DFT results

Compound; Space group; Case; Method; Remark; Result
WMoSe₂Te₂; No. 6; -; LDA; -; density of states within about 0.4 eV of the Fermi level 0.309 states/eV per atom
VSiC2; P3m1; on the lattice of NbSiC2; PBEsol; -; density of states within about 0.4 eV of the Fermi level 0.431 states/eV per atom
SbB₂N₃; No. 156; -; rSCAN; -; density of states within about 0.4 eV of the Fermi level 0.089 states/eV per atom
HfTi6N7; C2/m; -0.8% uniaxial strain along [001]; PBE; -; "density of states within about 0.4 eV of the Fermi level 0.411 states/eV per atom; energy relative to the unstrained cell 0.840 meV/atom; uniaxial stress, positive in tension -3.149 GPa"
MoReSn₂S₈; No. 25; +0.5% [001] uniaxial strain; PBE; -; density of states within about 0.4 eV of the Fermi level 0.333 states/eV per atom
FeNiO₂; No. 12; (100) in-plane biaxial strain of -1%; PBE; doubtful; density of states within about 0.4 eV of the Fermi level 0.690 states/eV per atom
Ni3O4; Fd-3m; +2% biaxial strain in the (001) plane; PBEsol; -; "density of states within about 0.4 eV of the Fermi level 0.652 states/eV per atom; energy relative to the unstrained cell 5.075 meV/atom; mean in-plane stress, positive in tension 4.160 GPa"
CoAuAs₂S₂; No. 4; biaxially strained by +3% in the (010) plane, cell otherwise fixed; optB88-vdW; -; density of states within about 0.4 eV of the Fermi level 0.549 states/eV per atom
G-phase Ti₆Ni₁₆Ge₇; -; (110) in-plane biaxial strain of +3.6%; AM05; -; density of states within about 0.4 eV of the Fermi level 0.751 states/eV per atom
CrTiCN; No. 8; (001) in-plane biaxial strain of +2.4%; WC; -; "density of states within about 0.4 eV of the Fermi level 0.358 states/eV per atom; largest spin moment on one atom 1.739 μB"
Hf3Nb2S10; I4/mmm; -; PBEsol; -; density of states within about 0.4 eV of the Fermi level 0.677 states/eV per atom
Cd3SnTe4; P4/mmm; -; r2SCAN; doubtful; density of states within about 0.4 eV of the Fermi level 0.208 states/eV per atom